Simulation summary

Q: What does LDA give for Sc6CuTe2 (P-62m)?
A: The calculated energy band gap is 0.00 eV.

Q: What does HSE06 give for a gold atom occupying a mercury lattice site (AuHg) (site 2 of 2) in CdHg3Te4 (P-4m2) (1 in 12) (remark: doubtful: it includes the strain energy of another functional's geometry)?
A: The substitution energy E_sub is 0.92 eV.

Task: estimate the LDA result for a neutral vacant yttrium site (VY) (14-fold site) in Y4O (Pm-3m) (35-atom cell, Y-rich) (remark: doubtful: it includes the strain energy of another functional's geometry).
Answer: formation energy E_f 2.30 eV

Q: What does PBEsol+DMFT give for an aluminum atom occupying a platinum lattice site (AlPt) in Fe6CoPt (I4/mmm) (1 in 4)?
A: The largest paramagnetic-state d-shell local moment at long times is 2.219 μB and the maximum short-time (τ = 0) d-shell moment is 2.565 μB.

Q: What does HSE06 give for a neutral Ag-on-In antisite in Au4Ag5InSn2 (P3m1) (48-atom cell, from the pure elements) (remark: doubtful: it includes the strain energy of another functional's geometry)?
A: The formation energy E_f is -0.21 eV.

Task: estimate the PET-MAD-S 1.6 (machine-learned potential) result for a neutral vacant beryllium site (VBe) (10-fold site) in Be17Hf2 (R-3m) (38-atom cell, Be-rich).
Answer: formation energy E_f 1.72 eV

Q: What does r2SCAN give for a neutral interstitial nitrogen atom (N_i) in ZrTi3V2Si6 (Pm) (24-atom cell, from the pure elements)?
A: The formation energy E_f is -0.94 eV.

Q: What does HSE06 give for Li substituting for Cu (site 1 of 2) in Cu6InGa (P-6m2) (1 in 36)?
A: The density of states within about 0.4 eV of the Fermi energy is 0.238 states/eV per atom.